PBEsol run on PdFe (R-3m) finished: density of electronic states g(E) within roughly 0.4 eV on either side of the Fermi level = 0.926 states/eV per atom, spin polarization around the Fermi energy = -62.99 %, highest spin moment of any atom = 2.848 μB; vs measured: PdFe (CuAu (L1_0) type, ordered, P4/mmm): ordered moment = 2.9 μB (for Fe, extrapolated to 0 K, neutron diffraction and magnetization)
LDA run on Ge5SiAsP5 (Cm), two-dimensional (2D) nanosheet, 1 layer thick (remark: doubtful) finished: VBM depth below vacuum = 5.65 eV